{"compound": "In-Ga-Zn oxide (amorphous, 3:1:2 metal atomic ratio)", "system": "In atom (bonded to 5 O at 2.07 to 2.28 Å), undefected host, quenched structure no. 7", "method": "r2SCAN", "remark": "such values missed their lab check, which had only other elements; a learned potential made the glass", "¹¹⁵In quadrupolar coupling constant C_Q [MHz]": -215, "EFG tensor asymmetry": 0.56}